{"compound": "W(110) (clean surface)", "system": "reaction [C6H5N]H* + Y(MeCp)3 → [C6H5N]Y(MeCp)2* + MeCpH (Y(MeCp)3 = tris(methylcyclopentadienyl)yttrium) at a full inhibitor layer of aniline (bound by aniline → C6H6N* + ½ H2; 2.7 per nm²), 10 Pa gas pressure, 1.48 nm² cell", "method": "transition-state theory on rev-vdW-DF2//r2SCAN+rVV10", "remark": "not checked against measurements; with estimated vibrations", "decadic logarithm of the rate coefficient in s⁻¹ for reaction out of the adsorbed state at 250 °C": -3.9}
{"compound": "Mo(110) (clean surface)", "system": "tris(tert-butoxy)(hydroxy)silane adsorbed on a full inhibitor layer of butanethiol (bound by BuSH → C4H9S* + ½ H2; 5.9 per nm²), surface cell area 1.54 nm²", "method": "transition-state theory on optB88-vdW//r2SCAN+rVV10", "remark": "not checked against measurements; with estimated vibrations", "log10 of the molecular desorption rate constant in s⁻¹ at 150 °C": 10.4, "log10 of the molecular desorption rate constant in s⁻¹ at 250 °C": 12.2}
{"compound": "amorphous SiO2 with 4.1 OH per nm²", "system": "bis(ethylcyclopentadienyl)ruthenium adsorbed on a full inhibitor layer of (dimethylamino)dimethyl(3,3,3-trifluoropropyl)silane (bound by SiMe2(C2H4CF3)(NMe2) + H* → SiC5H10F3* + C2H7N; 2.1 per nm²), 1.45 nm² cell", "method": "r2SCAN+rVV10", "remark": "one patch of a glass that a learned potential made; the slab has a lower form", "shortest hydrogen–fluorine distance, from the molecule to an inhibitor [Å]": 2.42, "height of the precursor Ru atom above the topmost heavy atom of the undisturbed layer [Å]": -0.6, "q_Bader of the adsorbed molecule [e]": 0.04}
{"compound": "amorphous HfO2 with 6.7 OH per nm²", "system": "(cyclopentadienyl)trimethoxohafnium adsorbed on a full inhibitor layer of aniline (bound by aniline + OH* → C6H6N* + H2O; 4.2 per nm²), 1.19 nm² cell", "method": "transition-state theory on optB88-vdW//r2SCAN+rVV10", "remark": "not checked against measurements; one patch of a glass that a learned potential made; with estimated vibrations", "kB T² d ln k_des/dT for molecular desorption at 250 °C [eV]": 0.73, "log10 of the molecular desorption rate constant in s⁻¹ at 150 °C": 9.6, "log10 of the molecular desorption rate constant in s⁻¹ at 250 °C": 11.3, "log10 of the molecular desorption rate constant in s⁻¹ at 350 °C": 12.4}
{"compound": "bare Cu(111)", "system": "reaction [C6H5N]H* + Al(iBu)3 → [C6H5N]Al(iBu)2* + isobutane (Al(iBu)3 = triisobutylaluminium) at a full inhibitor layer of aniline (bound by aniline → C6H6N* + ½ H2; 5.4 per nm²), 1.48 nm² cell", "method": "rev-vdW-DF2//r2SCAN+rVV10", "remark": "not checked against measurements; a lower path may exist; from a constrained structure, not a true saddle", "transition-state energy relative to the separated reactants [eV]": 6.01, "activation barrier relative to the adsorbed state [eV]": 6.64}
{"compound": "pristine TiN(100)", "system": "reaction MoO2Cl2 → MoO2Cl2* (between the inhibitors) at a full inhibitor layer of butanoic acid (bound by nPrCOOH → C4H7O2* + ½ H2; 5.6 per nm²), less one molecule per cell,, surface cell area 1.78 nm²", "method": "rev-vdW-DF2//r2SCAN+rVV10", "remark": "not checked against measurements", "ΔE_rxn (separated reactants → adsorbed products) [eV]": -1.65}
{"compound": "amorphous Si3N4 slab terminated by F (4.3 per nm²) and NH (4.3 per nm²)", "system": "reaction N-H* + Mo(PhEt)2 → N-Mo(PhEt)(PhEt·H)* (Mo(PhEt)2 = bis(ethylbenzene)molybdenum), surface cell area 1.16 nm²", "method": "rev-vdW-DF2//r2SCAN+rVV10", "remark": "not checked against measurements; a structure isn't fully relaxed; its edge-sharing tetrahedra may be unusually reactive; one patch of a glass that a learned potential made; the slab has a lower form", "ΔE_rxn (separated reactants → adsorbed products) [eV]": 0.31}
{"compound": "Ru(0001) (clean surface)", "system": "reaction [C5H6O2]H* + Ru(acac)2(CO)2 → [C5H6O2]Ru(acac)(CO)2* + Hacac (Ru(acac)2(CO)2 = bis(acetylacetonato)dicarbonylruthenium) at a full inhibitor layer of acetylacetone (enol) (bound by Hacac → C5H7O2* + ½ H2; 2.5 per nm²), 10 Pa gas pressure, 1.57 nm² cell", "method": "transition-state theory on r2SCAN+rVV10", "remark": "not checked against measurements; an unconfirmed saddle; with estimated vibrations", "Arrhenius activation energy of the surface reaction starting from the adsorbed state at 250 °C [eV]": 2.80, "log10 of the prefactor of the reaction from the adsorbed state in s⁻¹ at 250 °C": 13.1, "decadic logarithm of the rate coefficient in s⁻¹ for reaction out of the adsorbed state at 250 °C": -13.9, "common logarithm of the rate coefficient for the reverse process (per second) at 250 °C": 6.5, "log10 of the fraction of impinging molecules that react at 250 °C": -21.8}
{"compound": "2×1-reconstructed Ge(100) with both atoms of each dimer terminated by one H apiece", "system": "reaction Ge-H* + MoCl5 → Ge-MoCl4* + HCl, surface cell area 1.28 nm²", "method": "HSE06-D3(BJ)//r2SCAN+rVV10", "remark": "not checked against measurements", "ΔE_rxn (separated reactants → adsorbed products) [eV]": -1.28, "overall energy change of reaction from isolated reactants to isolated products [eV]": -0.98, "energy cost of desorbing the volatile by-product [eV]": 0.31}
{"compound": "wurtzite ZnO(0001) surface hydroxylated with 5.6 OH/nm² at bridging sites", "system": "reaction O-[C3H9Si]* + Hf(NMe2)4 → O-Hf(NMe2)3* + [C3H9Si]NMe2 (Hf(NMe2)4 = tetrakis(dimethylamido)hafnium) at a full inhibitor layer of (dimethylamino)trimethylsilane (bound by SiMe3(NMe2) + H* → SiC3H9* + C2H7N; 2.8 per nm²), less one molecule per cell,, surface cell area 1.44 nm²", "method": "HSE06-D3(BJ)//r2SCAN+rVV10", "remark": "not checked against measurements; the polar slab has an unscreened field", "ΔE_rxn (separated reactants → adsorbed products) [eV]": -0.52, "overall energy change of reaction from isolated reactants to isolated products [eV]": -1.31}
{"compound": "Si0.5Ge0.5(100)-(2×1), with one H on each dimer atom", "system": "reaction Ge-H* + RuO4 → Ge-(RuO4·H)*, 1.22 nm² cell", "method": "r2SCAN+rVV10", "remark": "one random arrangement of the alloy", "H–O separation at the saddle point for the bond that forms [Å]": 1.74, "O–Ge separation at the saddle point for the bond that forms [Å]": 2.54, "dTS(Ge–H) of the bond cleaved in the reaction [Å]": 1.59, "lower bound on the saddle-point imaginary frequency [cm^-1]": 128}
{"compound": "amorphous Al2O3 with 7.2 OH/nm²", "system": "reaction O-H* + InCp → O-In* + CpH (InCp = (cyclopentadienyl)indium) at a full inhibitor layer of (dimethylamino)trimethylsilane (bound by SiMe3(NMe2) + H* → SiC3H9* + C2H7N; 2.7 per nm²), surface cell area 1.11 nm²", "method": "r2SCAN+rVV10", "remark": "not checked against measurements; one patch of a glass that a learned potential made; the slab has a lower form", "transition-state energy relative to the separated reactants [eV]": 0.34, "activation barrier relative to the adsorbed state [eV]": 0.93, "inhibitor-induced shift in transition-state energy (inhibited minus uninhibited surface, each at its best site) [eV]": 0.48, "ΔE_rxn (separated reactants → adsorbed products) [eV]": -0.68, "overall energy change of reaction from isolated reactants to isolated products [eV]": -0.23}
{"compound": "wurtzite CoO(0001) with 5.7 bridging OH per nm² (a model of cobalt's native oxide)", "system": "HfCl4 adsorbed on a full inhibitor layer of butanethiol (bound by BuSH + OH* → C4H9S* + H2O; 5.7 per nm²), less one molecule per cell,, 1.40 nm² cell", "method": "transition-state theory on rev-vdW-DF2//r2SCAN+rVV10", "remark": "not checked against measurements; this method nearly closes the oxide's gap; with estimated vibrations", "log10 of the molecular desorption rate constant in s⁻¹ at 150 °C": 11.5, "log10 of the molecular desorption rate constant in s⁻¹ at 250 °C": 12.7}